Simulation summary

According to r2SCAN+rVV10, CrSF (space group Pmmn) has a formation energy of -1.8 eV per atom.
According to r2SCAN, BaNi2Sb4 (space group I4/mmm) has a formation energy of -0.3 eV per atom.
According to r2SCAN, MoZnTeO6 (space group P21212) has a formation energy of -1.7 eV per atom.
According to r2SCAN, InP3O9 (space group Cc) has a formation energy of -2.3 eV per atom.
According to r2SCAN+U, FeP2O6 (space group C2/c) has a formation energy of -2.3 eV per atom.
At the r2SCAN level, TiPaN3 (space group Pnma) shows a formation energy of -1.8 eV per atom.
According to r2SCAN, BaPd2P2 (space group P4/mmm) has a formation energy of -0.9 eV per atom.
At the r2SCAN level, OsSi2P4 (space group Pmn21) shows a formation energy of -0.3 eV per atom.